Computed values

Q: What does DFT-HSE06 give for CrSb3Se4S4 (#12)?
A: The largest on-site spin moment is 2.937 Bohr magnetons.